Simulation summary

r2SCAN+rVV10 run on substrate-free Hf0.5Zr0.5O2 film with a thickness of 6 cation layers, cut parallel to the (010) plane of the polar Pca21 crystal, adsorbate-free, polar along c, Hf and Zr ordered in alternate layers (remark: not checked against measurements) finished: surface stress fxx (x along the 5.06 Å cell edge, tensile > 0) = -2.21 N/m, tension-positive surface stress at right angles to the cell's 5.06 Å side = 1.13 N/m, magnitude of the surface stress fxy (x along the 5.06 Å cell edge) = 0.08 N/m